{"compound": "orthorhombic Ni2InSb", "space_group": "Pmn21", "method": "PBE", "a-axis length [Å]": 3.784, "unit-cell parameter b [Å]": 5.997, "cell parameter along the c axis [Å]": 6.024, "ρ [g/cm3]": 8.600, "⟨dNN⟩ [Å]": 2.557, "average nearest-neighbor distance around Ni (CN = 9) [Å]": 2.723}